Calculated properties

| Crystal | Symmetry | Theory | Mean free path of electrons at 300 K in r2SCAN [nm] |
|---|---|---|---|
| Pd₂Mg₂Ca | I4/mmm | phonons alone in r2SCAN, at 300 K | 22.8 |
| Ga₂Be₂La | I4/mmm | phonons alone in r2SCAN, at 300 K | 9.2 |
| IrCsAs | P4/nmm | phonons alone in r2SCAN, at 300 K | 10.2 |
| Zr2TcIr | Fm-3m | phonons alone in r2SCAN, at 300 K | 36.1 |
| OsNiLuSi₂ | I4̄m2 | phonons alone in r2SCAN, at 300 K | 9.7 |
| Ru₂LuP₂ | I4/mmm | phonons alone in r2SCAN, at 300 K | 9.5 |
| OsRu₃Si₄ | Im3̄m | phonons alone in r2SCAN, at 300 K | 43.2 |
| ScGa2 | Imma | phonons alone in r2SCAN, at 300 K | 5.7 |
| Sn₄RhLa₂ | Amm2 | phonons alone in r2SCAN, at 300 K | 3.2 |
| SnIrLi₂ | F4̄3m | phonons alone in r2SCAN, at 300 K | 11.3 |
| BiY₂Po | R3̄m | phonons alone in r2SCAN, at 300 K | 6.8 |
| LiZn2Al | P-6m2 | phonons alone in r2SCAN, at 300 K | 9.3 |
| Zr₂CS MAX phase | P6₃/mmc | phonons alone in r2SCAN, at 300 K | 19.7 |
| SrMg2Ga2 | I4/mmm | phonons alone in r2SCAN, at 300 K | 10.7 |
| Cu₂SrLi₂As₂ | R3̄m | phonons alone in r2SCAN, at 300 K | 16.9 |
| MgTi2N3 | Immm | phonons alone in r2SCAN, at 300 K | 5.5 |
| PtTe | R3̄m | phonons alone in r2SCAN, at 300 K | 6.4 |
| Al₄SrLi₂ | R3̄m | phonons alone in r2SCAN, at 300 K | 6.1 |
| IrNiLu₂ | Fm3̄m | phonons alone in r2SCAN, at 300 K | 18.0 |
| SnSrP | P4/nmm | phonons alone in r2SCAN, at 300 K | 5.8 |
| Pd₃Ni₃Ge₂As | P6̄2m | phonons alone in r2SCAN, at 300 K | 16.4 |
| OsAcSi₃ | I4mm | phonons alone in r2SCAN, at 300 K | 5.9 |
| Cu₂YLi₂As₂ | R3̄m | phonons alone in r2SCAN, at 300 K | 6.0 |
| cubic ReO₃ | - | phonons alone in r2SCAN, at 300 K | 22.9 |